With r2SCAN ΔSCF on r2SCAN+rVV10 geometries, we obtain for a C atom (in C2H6ClO3Si; bonded to 3 H and O) of the adsorbed product of the step O-SiMe2Cl* + O3 → O-SiMeCl(OOOMe)* (earlier: SiMe2Cl2 binds at O-H and loses Cl as HCl) on OH-terminated α-cristobalite SiO2(101) bearing 4.9 single Si–OH groups per square nanometer (coverage 0.61 × 10¹⁴ cm⁻²) (remark: its lab check passed, but had no case like this; the product may have lower forms) a BE(C 1s) relative to E_vac of the surface prior to adsorption (single-line experimental calibration) of 292.29 eV.
With HSE06 ΔSCF on r2SCAN+rVV10 geometries, we obtain for a C atom (bonded to 3 H and N) of intact adsorbed MeNH2 on bare α-Al2O3(0001) (coverage 0.73 per nm²) a BE(C 1s) relative to E_vac of the surface prior to adsorption (single-line experimental calibration) of 292.07 eV.
With RPBE ΔSCF on r2SCAN+rVV10 geometries, we obtain for a C atom (bonded to H and 2 C, and to Mo of the surface; one of 2 alike) of intact adsorbed CpH on adsorbate-free Mo (110) facet (coverage 0.89 × 10¹⁴ cm⁻²) (remark: its lab check passed, but had no case like this) a C 1s binding energy (referenced to the Fermi level, calibrated to one measured line) of 284.44 eV.
Calculations on a C atom (in C5H12AlO; bonded to 2 H and Al, and to 3 Ta of the surface) of reacted AlMe2(OiPr) (split into C5H12AlO (on Ta) and H (on Ta)) on adsorbate-free Ta (110) facet (coverage 0.81 × 10¹⁴ cm⁻²) with RPBE ΔSCF on r2SCAN+rVV10 geometries (remark: its lab check passed, but had no case like this; other products may be lower) yield a C 1s binding energy (referenced to the Fermi level, calibrated to one measured line) of 283.43 eV.
Calculations on a C atom (bonded to 3 H and N; one of 3 alike) of intact adsorbed NMe3 on clean (-111) face of HfO2 in the monoclinic phase (coverage 0.76 × 10¹⁴ cm⁻²) with HSE06 ΔSCF on r2SCAN+rVV10 geometries (remark: its lab check passed, but had no case like this) yield a BE(C 1s) relative to E_vac of the surface prior to adsorption (single-line experimental calibration) of 291.30 eV.
With r2SCAN ΔSCF on r2SCAN+rVV10 geometries, we obtain for a C atom (bonded to 2 H, O and C; one of 3 alike) of intact adsorbed (3-aminopropyl)triethoxysilane on Ru(0001)-(1×1)-H with H in all fcc hollows (coverage 0.63 × 10¹⁴ cm⁻²) (remark: its lab check passed, but had no case like this; at best metastable, as a reacted form is lower) a C 1s binding energy (referenced to the Fermi level, calibrated to one measured line) of 286.35 eV.
Calculations on a C atom (in C2H5Zn; bonded to 3 H and C) of the adsorbed product of the step N-H* + ZnEt2 → N-ZnEt* + C2H6 on NH2/H-terminated AlN(10-10) (one NH2 on each top-layer Al, one H on each top-layer N) (coverage 1.08 × 10¹⁴ cm⁻²) with HSE06 ΔSCF on r2SCAN+rVV10 geometries (remark: its lab check passed, but had no case like this; the product may have lower forms) yield a BE(C 1s) relative to E_vac of the surface prior to adsorption (single-line experimental calibration) of 289.18 eV.
With HSE06 ΔSCF on r2SCAN+rVV10 geometries, we obtain for a C atom (in a molecule with no bond to the surface; bonded to 3 F and C) of intact adsorbed CF3COOH on OH- and H-passivated Si(100)-2×1 (one of each per dimer, OH lining one side of the row and H the other) (coverage 0.85 × 10¹⁴ cm⁻²) (remark: the surface is metastable, as it has a lower form; at best metastable, as a reacted form is lower; less sure, as electrons probably drifted into a level that the hole pulls down) a BE(C 1s) relative to E_vac of the surface prior to adsorption (single-line experimental calibration) of 297.78 eV.
With RPBE ΔSCF on r2SCAN+rVV10 geometries, we obtain for a C atom (in CH3; bonded to 3 H, and to 3 Rh of the surface) of the adsorbed product of the step NMe2* → NMe* + CH3* (earlier: NMe2 is adsorbed alone) on adsorbate-free Rh (111) facet (coverage 1.01 × 10¹⁴ cm⁻²) (remark: its lab check passed, but had no case like this; the product may have lower forms) a C 1s binding energy (referenced to the Fermi level, calibrated to one measured line) of 284.12 eV.
Calculations on a C atom (in CH3; bonded to 3 H, and to Ti of the surface; one of 2 alike) of the adsorbed product of the step AlMe2* → AlMe* + Me* (earlier: AlMe3 monomer dissociates at its bond to Me) on bare, unpassivated (101) surface of the anatase polymorph of TiO2 (coverage 0.86 × 10¹⁴ cm⁻²) with r2SCAN ΔSCF on r2SCAN+rVV10 geometries (remark: its lab check passed, but had no case like this; the product may have lower forms) yield a BE(C 1s) relative to E_vac of the surface prior to adsorption (single-line experimental calibration) of 287.94 eV.
With HSE06 ΔSCF on r2SCAN+rVV10 geometries, we obtain for a C atom (in C4H9S; bonded to 2 H and 2 C; 2.5 Å above the adsorbate-free surface's top heavy atom) of reacted BuSH (split into C4H9S (on Zr) and H (on O)) on clean (-111) face of ZrO2 in the monoclinic phase (coverage 0.75 × 10¹⁴ cm⁻²) (remark: its lab check passed, but had no case like this; other products may be lower) a BE(C 1s) relative to E_vac of the surface prior to adsorption (single-line experimental calibration) of 289.87 eV.
With PBEsol ΔSCF on r2SCAN+rVV10 geometries, we obtain for a C atom (in C2H5Zn; bonded to 3 H and C) of the adsorbed product of the step O-H* + ZnEt2 → O-ZnEt* + C2H6 on OH- and H-passivated Ge(100)-2×1 (one of each per dimer, OH lining one side of the row and H the other) (coverage 0.78 × 10¹⁴ cm⁻²) (remark: its lab check passed, but had no case like this; the product may have lower forms) a BE(C 1s) relative to E_vac of the surface prior to adsorption (single-line experimental calibration) of 289.43 eV.